Calculated properties

With hybrid DFT (HSE06), we obtain for In_P point defect near the interface of a coherent In0.5Ga0.5As epilayer on InP(001) (depth 2.1 Å in InP from interface 1, 4 In nearest neighbours) (remark: one site in one model; this method missed its lab check) an isotropic In-115 hyperfine coupling constant of the atom with the largest spin density, charge state +2 of -194.1 MHz.